First-principles data

r2SCAN molecular dynamics run on rearranged form of amorphous Si3N4 with NH2 and NH, then modified (added HF: 6.9 per nm²), recoil ejection of SiF2(NH2)(NH3) from the surface, kick along the outward normal to the group fragment of 1 Si, 2 F, 2 N and 5 H as a whole, which has 1 Si-N bond to the surface and whose Si lies 1.24 Å below the highest atom, 1.16 nm² cell at 0 K (remark: not checked against measurements; may be off, as the trajectory didn't conserve energy well; a learned potential made the glass; it's so stretched that it may come apart) finished: outward kinetic energy left to the SiF2(NH2)2(NH3) once it has escaped (estimated after a recoil of 7.98 eV) = 0.06 eV